A C atom (in a molecule with no bond to the surface; bonded to H, N and 2 C; one of 2 alike) of intact adsorbed SiH3(NiPr2) on OH-terminated amorphous Al2O3 (7.2 OH nm⁻²) (adsorption density 0.90 nm⁻²) was studied in HSE06 ΔSCF on r²SCAN+rVV10 geometries (remark: not checked against measurements; one small patch, and a learned potential made the glass; the surface is metastable, as it has a lower form), where its core-level C 1s binding-energy shift (relative to C bonded to H, N and 2 C in gaseous SiH3(NiPr2)) equals -0.43 eV.

Within r²SCAN+rVV10, Lu-doped polar orthorhombic ZrO2 (Pca2₁) with Lu on 6.25% of cation sites and charge-compensating vacancies on 1.56% of O sites (film constrained in plane to the (001) net of the polar phase, biaxially strained by 0%, own lowest-energy orientation, alloy modeled by one Zr30Lu2O63 SQS) (remark: not checked against measurements) is found to have an energy relative to the polar o-phase (Pca2_1) film of 0.0 meV per formula unit.

Within DD-PBE0 on HSE06 geometries, Sn on Mg's site in MgO in Fm-3m (charge +1, spin 1/2, about Oh symmetry) (remark: this charge is never the stable one) is found to have a net spin magnetization summed over all Mg sites of 0.06 electrons, a net spin magnetization summed over all O sites of 0.60 electrons and a net spin magnetization summed over all Sn sites of 0.34 electrons.

Within r²SCAN molecular dynamics, the W primary knock-on atom (PKA) in tungsten disulfide (WS2) (2H, atom with 6 S neighbours, 150-atom supercell, 0 K, lattice constants from r2SCAN+rVV10, PKA direction ≈3° from [10-10], 65° from the direction to a bonded neighbour, path passing 1.4 Å from the W atom 2.8 Å along it, one MD run with a 35.7 eV PKA) is found to have a PE at 8.59 fs, referenced to the perfect lattice of 3.01 eV, a PE at 12.48 fs, referenced to the perfect lattice of 5.43 eV, a PE at 18.64 fs, referenced to the perfect lattice of 8.89 eV, a PE at 27.71 fs, referenced to the perfect lattice of 14.52 eV, a PE at 43.44 fs, referenced to the perfect lattice of 17.39 eV and a PE at 62.55 fs, referenced to the perfect lattice of 16.99 eV.